Simulation summary

Q: What does r2SCAN on HSE06 geometries give for the H_i-Ti_Al complex in wurtzite aluminum nitride (No. 186) (charge -1, spin 1/2, about Cs symmetry, nucleus: Al with 4 N at 1.85 to 1.91 Å, 3.22 Å from the atom with the most spin) (remark: the isotropic part lacks core polarization)?
A: The ²⁷Al Fermi contact coupling A_iso is 11.8 MHz and the ²⁷Al anisotropic hyperfine constant b (A∥ = a + 2b) is 1.07 MHz.

Q: What does DFT-HSE06 give for the Ca_Al-C_O complex in alpha-aluminium oxide (charge -1, spin 1, about C1 symmetry, nucleus: Al with 5 O at 1.86 to 2.01 Å and 1 C at 1.94 Å, 1.94 Å from the atom with the most spin) (remark: the isotropic part lacks core polarization)?
A: The ²⁷Al Fermi contact coupling A_iso is 27.5 MHz and the ²⁷Al anisotropic hyperfine constant b (A∥ = a + 2b) is 5.21 MHz.